Computed values

## CaRuGa2(11-20) slab (No. 166), 10.5 Å thick layer
r²SCAN results
density of states N(E) averaged over approximately E_F ± 0.2 eV: 0.481 states/eV per atom